{"formula": "CrO(PO4)", "sg": "Cc, monoclinic", "xc": "r²SCAN+U", "formation energy per atom [eV atom⁻¹]": -2.08}
{"formula": "La2NiCu3Sb4", "sg": "P-4m2, tetragonal", "xc": "r²SCAN", "electronic density of states at the Fermi level N(E_F) [per eV per atom]": 0.24}
{"formula": "Ti3Pt4Sb4", "sg": "I-42m, tetragonal", "xc": "r²SCAN", "in-plane (ab) hole effective mass [m₀]": 0.56, "hole effective mass along the c axis [m₀]": 6.8}
{"formula": "MgVF6", "sg": "P-1, triclinic", "xc": "GW (G0W0@r²SCAN)", "calculated energy band gap [eV]": 4.06}
{"formula": "silver antimony selenide (AgSbSe2)", "sg": "R-3m, rhombohedral", "xc": "r²SCAN", "interband transition threshold [eV]": 0.77, "solar absorptance of an opaque sample [%]": 43, "light transmittance τ_v of a 10 nm layer [%]": 10, "hyperbolic bandwidth [eV]": 0.00, "average interband ε₂ between 800 and 2500 nm": 5.8}
{"formula": "MgSn3Cl8", "sg": "C222", "xc": "r²SCAN+rVV10", "electron effective mass m* [m₀]": 0.41}
{"formula": "ZrMn2Ga5", "sg": "I4/mmm, tetragonal", "xc": "r²SCAN", "electron occupation of the 4p subshell per gallium atom": 2.2, "occupied Ga 4p band centre relative to E_F [eV]": -4.02}
{"formula": "RbCdFe2Cl8", "sg": "C2/m", "xc": "r²SCAN+U+rVV10", "electric field gradient V_zz at Rb [×10²¹ V/m²]": -4.18, "η of the EFG at Rb": 0.46, "Rb quadrupolar coupling magnitude [MHz]": 13.5, "position of the highest-frequency peak in the rubidium NQR spectrum [MHz]": 6.98, "electric field gradient V_zz at Cd [×10²¹ V/m²]": -2.73, "η of the EFG at Cd": 0.26}
{"formula": "TaFeRhGa", "sg": "F-43m, cubic", "xc": "r²SCAN", "remark": "metallic, and in good metals electrons carry most of the heat", "ratio of bulk modulus to shear modulus": 2.61, "longitudinal speed of sound [km/s]": 5.13, "shear-wave speed c_s [km/s]": 2.58, "average elastic wave velocity v_m [km/s]": 2.89, "Debye temperature T_D [K]": 357, "minimum phonon thermal conductivity [W/m·K]": 0.98}
{"formula": "MnCu14Si", "sg": "Amm2, orthorhombic", "xc": "r²SCAN", "Cu–Cu nearest-neighbor distance [Å]": 2.50, "minimum copper–silicon bond distance d_min [Å]": 2.51, "minimum manganese–silicon bond distance d_min [Å]": 2.53}
{"formula": "C14H10ClN3S2", "sg": "P21, monoclinic", "xc": "r²SCAN+rVV10", "rate of change of the band gap with pressure [meV/GPa]": -70.9, "calculated derivative of the band gap with respect to ln V [eV]": 0.95, "calculated volume deformation potential of the minimum direct band gap [eV]": 0.91, "incompressibility K [GPa]": 13.4}
{"formula": "La4BiSe3", "sg": "I4/mmm", "xc": "r²SCAN+rVV10", "modulus of rigidity (G) [GPa]": 34.6, "Young's modulus (Y) [GPa]": 88.8, "Poisson ratio": 0.28, "crystal density [g cm⁻³]": 6.86, "incompressibility K [GPa]": 68.1, "Ranganathan–Ostoja-Starzewski anisotropy index": 2.7}
{"formula": "HfTi6Sn4", "sg": "R-3m, rhombohedral", "xc": "r²SCAN", "incompressibility K [GPa]": 110}
{"formula": "BaSr3Pt", "sg": "Cmc21, orthorhombic", "xc": "r²SCAN+rVV10", "modulus of rigidity (G) [GPa]": 8.8, "Young's modulus (Y) [GPa]": 22.2, "Poisson ratio": 0.26, "crystal density [g cm⁻³]": 4.23, "incompressibility K [GPa]": 15.2, "Ranganathan–Ostoja-Starzewski anisotropy index": 0.50}
{"formula": "Rh3CuIn4", "sg": "I4/mmm, tetragonal", "xc": "r²SCAN", "resistivity–mean free path product along the worst axis [×10⁻¹⁶ Ω m²]": 15.5}
{"formula": "RbCuCdF6", "sg": "Imma, orthorhombic", "xc": "r²SCAN", "cell volume per atom [Å^3/atom]": 15.1}
{"formula": "TiNbIn2", "sg": "P4/mmm, tetragonal", "xc": "r²SCAN", "In–In nearest-neighbor distance [Å]": 2.95, "minimum titanium–niobium bond distance d_min [Å]": 2.95}
{"formula": "Na2GaMoF8", "sg": "Cmmm, orthorhombic", "xc": "r²SCAN+U", "cell volume per atom [Å^3/atom]": 13.2}
{"formula": "K2LiTiP2", "sg": "Ibam, orthorhombic", "xc": "r²SCAN", "electron effective mass m* [m₀]": 1.50}
{"formula": "La2RhZn7", "sg": "P-4m2, tetragonal", "xc": "r²SCAN", "free-carrier plasma frequency [eV]": 4.31, "v_F,rms [×10⁵ m/s]": 4.90, "resistivity–mean free path product (ρλ) [×10⁻¹⁶ Ω m²]": 13.5, "lowest plasma frequency ω_p [eV]": 3.27, "maximum plasma energy ħω_p [eV]": 4.75, "ρλ along the most favorable axis [×10⁻¹⁶ Ω m²]": 11.2}
{"formula": "platinum tetrafluoride (PtF4)", "sg": "Cmce, orthorhombic", "xc": "r²SCAN+rVV10", "calculated minimum vertical band gap in the presence of SOC [eV]": 0.62}
{"formula": "Ca3PbTe4", "sg": "Cmmm, orthorhombic", "xc": "r²SCAN+rVV10", "electron effective mass m* [m₀]": 0.42}
{"formula": "Y3ZnGa3Ge2", "sg": "P-62m", "xc": "r²SCAN", "electronic density of states at the Fermi level N(E_F) [per eV per atom]": 0.31}
{"formula": "Ce2Ni21B6", "sg": "Fm-3m, cubic", "xc": "r²SCAN", "electron occupation of the 2p subshell per boron atom": 2.8, "occupied B 2p band centre relative to E_F [eV]": -4.73}